Calculated properties

formula  functional  remark  result
lanthanum silicon aluminum oxide glass (La0.5Si0.28Al0.22O1.64)  a learned potential  -  mass density (ρ) 4.700 g/cm³; number of atoms per unit volume 68.26 atoms/nm³; coordination number averaged over all cations 5.646
ZTO glass (Zn:Sn = 66:34)  r²SCAN+rVV10  a learned potential made the glass  mass density (ρ) 6.143 g/cm³; E 116 GPa; average number of nearest neighbors per cation 4.87; average distance between bonded atoms 2.028 Å; ΔE_f -1.66 eV atom⁻¹
amorphous Ge40As27Te33  r²SCAN+rVV10  a learned potential made the glass  mass density (ρ) 5.230 g/cm³; E 32.4 GPa; mean coordination number ⟨r⟩ 3.09; average distance between bonded atoms 2.579 Å; ΔE_f 0.0793 eV atom⁻¹
amorphous B31Si30Zn27Al12 oxide  r²SCAN+rVV10  a learned potential made the glass  mass density (ρ) 2.969 g/cm³; E 60.8 GPa; average number of nearest neighbors per cation 3.83; average distance between bonded atoms 1.697 Å; ΔE_f -2.54 eV atom⁻¹
amorphous Sn53Al31Ga16 oxide  r²SCAN+rVV10  a learned potential made the glass  mass density (ρ) 5.599 g/cm³; E 147 GPa; average number of nearest neighbors per cation 5.40; average distance between bonded atoms 1.983 Å; ΔE_f -2.19 eV atom⁻¹
Te-S-Sb glass (37.7 at.% S and 18 at.% Sb, balance Te)  a learned potential  -  mass density (ρ) 4.856 g/cm³; number of atoms per unit volume 32.31 atoms/nm³; average coordination 2.458
amorphous Si53Ba35Al12 oxide  r²SCAN+rVV10  a learned potential made the glass  mass density (ρ) 3.756 g/cm³; E 58.1 GPa; average number of nearest neighbors per cation 5.26; average distance between bonded atoms 2.242 Å; ΔE_f -3.18 eV atom⁻¹
amorphous Ge25Se48Te27  r²SCAN+rVV10  a learned potential made the glass  mass density (ρ) 4.559 g/cm³; E 14.9 GPa; mean coordination number ⟨r⟩ 2.54; average distance between bonded atoms 2.476 Å; ΔE_f -0.105 eV atom⁻¹
silicon calcium germanium oxide glass (Si0.5Ca0.25Ge0.25O1.75)  r²SCAN+rVV10  a learned potential made the glass  mass density (ρ) 3.009 g/cm³; E 63.7 GPa; average number of nearest neighbors per cation 4.58; average distance between bonded atoms 1.912 Å; ΔE_f -2.74 eV atom⁻¹
zirconium aluminum bismuth oxide glass (Zr0.42Al0.32Bi0.26O1.71)  r²SCAN+rVV10  a learned potential made the glass  mass density (ρ) 5.887 g/cm³; E 102 GPa; average number of nearest neighbors per cation 5.57; average distance between bonded atoms 2.096 Å; ΔE_f -2.95 eV atom⁻¹
tin silicon zinc oxide glass (Sn0.49Si0.3Zn0.21O1.79)  r²SCAN+rVV10  a learned potential made the glass  mass density (ρ) 5.081 g/cm³; E 98.6 GPa; average number of nearest neighbors per cation 4.93; average distance between bonded atoms 1.939 Å; ΔE_f -2.08 eV atom⁻¹
titanium zirconium hafnium tantalum oxide glass (Ti0.37Zr0.3Hf0.27Ta0.06O2.03)  r²SCAN+rVV10  a learned potential made the glass  mass density (ρ) 6.286 g/cm³; E 134 GPa; average number of nearest neighbors per cation 6.18; average distance between bonded atoms 2.056 Å; ΔE_f -3.50 eV atom⁻¹
tantalum tellurium oxide glass (Ta0.7Te0.3O2.35)  r²SCAN+rVV10  a learned potential made the glass  mass density (ρ) 6.794 g/cm³; E 72.3 GPa; average number of nearest neighbors per cation 5.17; average distance between bonded atoms 1.956 Å; ΔE_f -2.51 eV atom⁻¹
Si31.1B9.3O26.8N32.8 glass  r²SCAN+rVV10  a learned potential made the glass  mass density (ρ) 2.539 g/cm³; E 144 GPa; average number of nearest neighbors per cation 3.74; average distance between bonded atoms 1.648 Å; ΔE_f -1.72 eV atom⁻¹
indium hafnium tin oxide glass (In0.61Hf0.29Sn0.1O1.695)  r²SCAN+rVV10  a learned potential made the glass  mass density (ρ) 7.583 g/cm³; E 116 GPa; average number of nearest neighbors per cation 5.86; average distance between bonded atoms 2.134 Å; ΔE_f -2.39 eV atom⁻¹
(Zr0.89Ti0.11)O2 glass  r²SCAN+rVV10  a learned potential made the glass  mass density (ρ) 5.391 g/cm³; E 140 GPa; average number of nearest neighbors per cation 6.53; average distance between bonded atoms 2.118 Å; ΔE_f -3.62 eV atom⁻¹
Sn-Zn-Al-O glass (cation ratio Sn:Zn:Al = 80:12:8)  r²SCAN+rVV10  a learned potential made the glass  mass density (ρ) 6.361 g/cm³; E 135 GPa; average number of nearest neighbors per cation 5.63; average distance between bonded atoms 2.047 Å; ΔE_f -1.83 eV atom⁻¹
amorphous Si90B10 oxynitride with 90% N  r²SCAN+rVV10  a learned potential made the glass  mass density (ρ) 2.909 g/cm³; E 231 GPa; average number of nearest neighbors per cation 3.92; average distance between bonded atoms 1.713 Å; ΔE_f -1.19 eV atom⁻¹
silicon aluminum oxide glass (Si0.55Al0.45O1.775)  a learned potential  -  mass density (ρ) 2.427 g/cm³; number of atoms per unit volume 72.44 atoms/nm³; coordination number averaged over all cations 4.113
Co-B-Fe glass (31 at.% B and 25 at.% Fe, balance Co)  DFT-r2SCAN  a learned potential made the glass  mass density (ρ) 7.685 g/cm³; mean coordination number ⟨r⟩ 11.9; average distance between bonded atoms 2.365 Å; ΔE_f -0.0252 eV atom⁻¹
amorphous Si53Li35Ti12 oxide  r²SCAN+rVV10  a learned potential made the glass  mass density (ρ) 2.575 g/cm³; E 76.7 GPa; average number of nearest neighbors per cation 4.14; average distance between bonded atoms 1.800 Å; ΔE_f -2.89 eV atom⁻¹
Mo-Si glass (27 at.% Si, balance Mo)  DFT-r2SCAN  a learned potential made the glass  mass density (ρ) 8.562 g/cm³; mean coordination number ⟨r⟩ 12.5; average distance between bonded atoms 2.806 Å; ΔE_f -0.0442 eV atom⁻¹
barium zirconium silicon oxide glass (Ba0.4Zr0.34Si0.26O1.6)  r²SCAN+rVV10  a learned potential made the glass  mass density (ρ) 4.759 g/cm³; E 72.0 GPa; average number of nearest neighbors per cation 6.09; average distance between bonded atoms 2.361 Å; ΔE_f -3.38 eV atom⁻¹
hafnium lanthanum oxide glass (Hf0.5La0.5O1.75)  r²SCAN+rVV10  a learned potential made the glass  mass density (ρ) 7.731 g/cm³; E 109 GPa; average number of nearest neighbors per cation 6.59; average distance between bonded atoms 2.308 Å; ΔE_f -3.77 eV atom⁻¹
amorphous Co62Nb16B15Zr7  DFT-r2SCAN  a learned potential made the glass  mass density (ρ) 8.345 g/cm³; mean coordination number ⟨r⟩ 12.1; average distance between bonded atoms 2.556 Å; ΔE_f -0.0610 eV atom⁻¹
tin indium aluminum zinc oxide glass (Sn0.46In0.27Al0.16Zn0.11O1.675)  r²SCAN+rVV10  a learned potential made the glass  mass density (ρ) 6.182 g/cm³; E 123 GPa; average number of nearest neighbors per cation 5.49; average distance between bonded atoms 2.054 Å; ΔE_f -1.97 eV atom⁻¹
amorphous Al75Hf15Sr10 oxide  r²SCAN+rVV10  a learned potential made the glass  mass density (ρ) 4.392 g/cm³; E 131 GPa; average number of nearest neighbors per cation 5.05; average distance between bonded atoms 1.974 Å; ΔE_f -3.31 eV atom⁻¹
Hf16Sc11.7Zr8.7O56.6N7 glass  r²SCAN+rVV10  a learned potential made the glass  mass density (ρ) 7.006 g/cm³; E 149 GPa; average number of nearest neighbors per cation 6.16; average distance between bonded atoms 2.121 Å; ΔE_f -3.50 eV atom⁻¹
amorphous Hf79Ta21 oxide  r²SCAN+rVV10  a learned potential made the glass  mass density (ρ) 8.926 g/cm³; E 125 GPa; average number of nearest neighbors per cation 6.20; average distance between bonded atoms 2.075 Å; ΔE_f -3.56 eV atom⁻¹
amorphous Si52Sr35Y13 oxide  r²SCAN+rVV10  a learned potential made the glass  mass density (ρ) 3.623 g/cm³; E 69.3 GPa; average number of nearest neighbors per cation 5.29; average distance between bonded atoms 2.165 Å; ΔE_f -3.26 eV atom⁻¹
(Hf0.63Ti0.37)O2 glass  r²SCAN+rVV10  a learned potential made the glass  mass density (ρ) 7.529 g/cm³; E 144 GPa; average number of nearest neighbors per cation 6.14; average distance between bonded atoms 2.050 Å; ΔE_f -3.57 eV atom⁻¹
Te-S-Ge glass (25 at.% S and 11 at.% Ge, balance Te)  r²SCAN+rVV10  a learned potential made the glass  mass density (ρ) 4.863 g/cm³; E 18.5 GPa; mean coordination number ⟨r⟩ 2.34; average distance between bonded atoms 2.584 Å; ΔE_f -0.00316 eV atom⁻¹